Computed values

formula, space group, method, result, measured
tetragonal TiTaMo, "I4mm, #107", r²SCAN, theoretical density 10.75 g/cm3; atomisation energy per atom 6.16 eV/atom; DOS(EF) 1.364 per eV per atom, -
orthorhombic CoF3, "C222_1, #20", r2SCAN+U, theoretical density 4.29 g/cm3; energy relative to competing phases 19 meV per atom, CoF3 (phase not stated): density = 3.88 g/cm³ (hexagonal crystals)
rhombohedral Mn2TiTaO6, "R3, #146", r²SCAN, theoretical density 6.37 g/cm3; energy relative to competing phases 45 meV per atom; atomisation energy per atom 6.28 eV/atom, -
monoclinic K2SiSe3, "C2/m, #12", r²SCAN, theoretical density 3.05 g/cm3; atomisation energy per atom 3.46 eV/atom, -